First-principles data

Task: estimate the r²SCAN-D4//ωB97X-D3(BJ) result for the gas-phase protolysis ZrCl4 + (CH3)2NNH2 → Zr(CH3N(CH3)NH)Cl3 + HCl (remark: the same calculation in ωB97M-V missed its lab check on activation energies; the saddle lies below the separated products).
Answer: activation enthalpy at 298 K (from separated reactants, singlet path) 5.2 kJ/mol

Q: What does ωB97M-V//ωB97X-D3(BJ) give for gas-phase DEA of Pt(OH)(hfac) releasing the hfac⁻ anion and neutral Pt(OH) (hfac: hexafluoroacetylacetonato) (remark: not checked against measurements)?
A: The thermochemical threshold energy at 0 K is -0.47 eV.

Q: What does G0W0@ωB97X-D3(BJ)//ωB97X-D3(BJ) give for gaseous Mo(CO)(PF3) (name: carbonyl(trifluorophosphine)molybdenum) (remark: not checked against measurements; a ground state's spin is unsure)?
A: The binding energy of occupied level 7 (counted from the highest, with levels of like energy grouped) is 14.5 eV, the binding energy of occupied level 8 (counted from the highest, with levels of like energy grouped) is 14.5 eV, the binding energy of occupied level 9 (counted from the highest, with levels of like energy grouped) is 14.9 eV, the binding energy of occupied level 10 (counted from the highest, with levels of like energy grouped) is 15.0 eV, the binding energy of occupied level 11 (counted from the highest, with levels of like energy grouped) is 15.0 eV and the binding energy of occupied level 12 (counted from the highest, with levels of like energy grouped) is 15.2 eV.

Q: What does ωB97M-V//ωB97X-D3(BJ) give for the gas-phase dissociative ionization e⁻ + Fe(C6H6)(C4H6) → Fe(C6H6)⁺ + 1,3-C4H6 + 2 e⁻ (ligand: butadiene) (remark: not checked against measurements; a structure keeps a stray imaginary mode)?
A: The thermochemical threshold energy at 0 K is 7.53 eV.